DFT results

TlTmCdCl6 (space group P-31c) was studied in r2SCAN+rVV10 shifted to the HSE06 gap, where its refractive index extrapolated to infinite wavelength equals 1.80, its electronic contribution to the dielectric constant equals 3.25, its refractive index at a wavelength of 589 nm equals 1.84, its birefringence in the long-wavelength limit equals 0.005, its birefringence value (Δn) at λ = 589 nm equals 0.005 and its Abbe number V_d equals 31.